DFT results

rev-vdW-DF2 predicts that Hf2TiSSe5 (P3m1) has an E_form of -1.33 eV/atom.
r²SCAN predicts that CuCoPtPd (Pmmm) (remark: doubtful: it includes the strain energy of another functional's geometry) has an E_form of -0.10 eV/atom.